We ran DFT (r2SCAN) on monoclinic Rb2PbHgO4 in C2, No. 5 and found that its me* (4° from c*) is 0.42 mₑ, its effective electron mass in the b direction is 0.78 mₑ and its electron effective mass along a direction 4° from [100] is 0.85 mₑ. We ran r²SCAN+U on beta-Li3CrF6 and found that its electron effective mass at 7° from [10−1] is 42 mₑ. We ran r²SCAN+U on orthorhombic BaLaCoO4 in P212121, No. 19 and found that its effective electron mass in the a direction is 10 mₑ, its effective electron mass in the b direction is 30 mₑ and its me* along c is 35 mₑ. When monoclinic TaWTeSe3 in Pm, No. 6 is calculated with r²SCAN+rVV10, the me* at 7° from the (100) plane normal is 0.53 mₑ, the effective electron mass at 7° to the c direction is 0.87 mₑ and the effective electron mass in the b direction is 1.9 mₑ. We ran r²SCAN+rVV10 on monoclinic C4H8CaO10P2 in P2/c, No. 13 and found that its effective electron mass in the b direction is 13 mₑ and its me* along c is 20 mₑ. When LaCrF6 in R-3m is calculated with r²SCAN+U, the electron eff. mass (ab plane) is 9.6 mₑ and the me* along c is 7.9 mₑ. We ran r²SCAN+U on CrP3O9 in P-6c2 and found that its me* along c is 14 mₑ. We ran r²SCAN+rVV10 on ZnS2O6F2 in P-3 and found that its electron eff. mass (ab plane) is 0.62 mₑ and its me* along c is 0.68 mₑ. When triclinic C7H7NO3S in P-1, No. 2 is calculated with r²SCAN+rVV10, the electron effective mass at 11° from [101] is 2.1 mₑ, the electron effective mass at 7° from [10−1] is 6.1 mₑ and the electron effective mass at 6° from the normal to the ac plane is 23 mₑ. When monoclinic (H3O)Ag(HSO4)2 in P21/c, No. 14 is calculated with r²SCAN+rVV10, the electron effective mass at 9° from [101] is 0.54 mₑ, the effective electron mass in the b direction is 0.56 mₑ and the electron effective mass at 19° from [10−1] is 0.59 mₑ. When tetragonal Ba4Pu3O10 in I4/mmm, No. 139 is calculated with DFT (r2SCAN), the electron eff. mass (ab plane) is 3.2 mₑ and the me* along c is 8.1 mₑ. When Rb2AgYF6 in P21/c is calculated with DFT (r2SCAN), the me* (2° from c*) is 0.58 mₑ and the me* perpendicular to that axis is 0.59 mₑ. We ran r²SCAN+U+rVV10 on orthorhombic Sr3VBr8 in C222, No. 21 and found that its me* along c is 2.0 mₑ, its effective electron mass in the a direction is 2.6 mₑ and its effective electron mass in the b direction is 48 mₑ. When Ce3Sb2N2 in C2/m is calculated with DFT (r2SCAN), the effective electron mass in the b direction is 5.4 mₑ, the effective electron mass at 15° to the c direction is 6.5 mₑ and the me* at 15° from the (100) plane normal is 27 mₑ. We ran r²SCAN+U on monoclinic Ca3Fe3(AsO4)4 in P21/c, No. 14 and found that its effective electron mass in the b direction is 0.49 mₑ, its me* at 22° from the (100) plane normal is 0.51 mₑ and its effective mass of electrons in the [10−1] direction is 0.54 mₑ. When monoclinic BaYAgTe3 in C2/m, No. 12 is calculated with r²SCAN+rVV10, the effective electron mass in the b direction is 0.30 mₑ, the me* along c is 0.31 mₑ and the effective electron mass along a* is 0.84 mₑ. We ran r²SCAN+rVV10 on monoclinic Pb2ZnO2I2 in C2/m, No. 12 and found that its effective electron mass in the b direction is 0.38 mₑ, its me* (6° from c*) is 0.47 mₑ and its electron effective mass along a direction 6° from [100] is 0.53 mₑ. When rhombohedral PbSnTe2 in R3m, No. 160 is calculated with r²SCAN+rVV10, the electron eff. mass (ab plane) is 0.30 mₑ and the me* along c is 0.16 mₑ. When orthorhombic germanium(II) selenide (GeSe) in Cmcm, No. 63 is calculated with r²SCAN+rVV10, the effective electron mass in the b direction is 0.10 mₑ, the effective electron mass in the a direction is 1.3 mₑ and the me* along c is 1.6 mₑ. We ran r²SCAN+rVV10 on orthorhombic K2HgSnTe2Se2 in Fmm2, No. 42 and found that its effective electron mass in the a direction is 0.26 mₑ, its me* along c is 0.36 mₑ and its effective electron mass in the b direction is 0.60 mₑ. We ran r²SCAN+U on triclinic La2MnCrO6 in P-1, No. 2 and found that its electron effective mass at 9° from [1−10] is 0.62 mₑ and its me* (9° from c*) is 0.66 mₑ. We ran r²SCAN+rVV10 on monoclinic BiGaSe3 in P21/m, No. 11 and found that its effective electron mass in the a direction is 0.16 mₑ, its effective electron mass in the b direction is 0.24 mₑ and its me* along c is 3.8 mₑ. When tetragonal Sr8AuSb5 in I-4, No. 82 is calculated with r²SCAN+rVV10, the electron eff. mass (ab plane) is 3.0 mₑ and the me* along c is 2.3 mₑ. We ran r²SCAN+rVV10 on orthorhombic SiAsSe in Pnna, No. 52 and found that its effective electron mass in the a direction is 0.59 mₑ, its effective electron mass in the b direction is 1.3 mₑ and its me* along c is 2.4 mₑ. When Gd2GeI2 in P-3m1 is calculated with r²SCAN+rVV10, the electron eff. mass (ab plane) is 0.30 mₑ and the me* along c is 1.4 mₑ. We ran r²SCAN+rVV10 on orthorhombic K2HBr in Pnma, No. 62 and found that its effective electron mass in the a direction is 0.61 mₑ, its effective electron mass in the b direction is 0.62 mₑ and its me* along c is 0.81 mₑ. When rhombohedral BaRuO5 in R-3c, No. 167 is calculated with DFT (r2SCAN), the electron eff. mass (ab plane) is 7.3 mₑ and the me* along c is 4.4 mₑ. When Ca2PN3 in Cmce is calculated with DFT (r2SCAN), the effective electron mass in the b direction is 0.41 mₑ, the me* along c is 0.67 mₑ and the effective electron mass in the a direction is 1.1 mₑ. We ran DFT (r2SCAN) on trigonal Cs2Al(NO3)5 in P3121, No. 152 and found that its me* along c is 4.8 mₑ. When monoclinic C19H13N in C2/c, No. 15 is calculated with r²SCAN+rVV10, the electron effective mass along a direction 2° from [100] is 1.5 mₑ and the me* (2° from c*) is 8.1 mₑ. When monoclinic BaSnTe3 in C2/m, No. 12 is calculated with r²SCAN+rVV10, the electron effective mass at 10° from [101] is 0.13 mₑ, the effective electron mass in the b direction is 0.40 mₑ and the effective electron mass at 30° to the c direction is 0.49 mₑ. When triclinic SrCu(HF2)F4 in P-1, No. 2 is calculated with DFT (r2SCAN), the electron effective mass at 14° from [1−10] is 4.3 mₑ and the electron effective mass at 13° from [10−1] is 9.6 mₑ.